[HSE06] MgBe2F6 (space group I4/mmm, tetragonal): magnetic moment = 0.00 μB/atom
[r2SCAN] CaBeAlPN4 (space group P3_1, trigonal): crystallographic density D_x = 3.36 g/cm³, energy above the convex hull of competing phases = 71 meV per atom, cohesion energy = 5.28 eV atom⁻¹
[r2SCAN] pyrochlore La2Zr2O7(3 3 1) surface: surface energy = 1.24 J/m2
[r²SCAN+rVV10] RbInO2 (space group R-3m, rhombohedral): computed direct band gap = 2.98 eV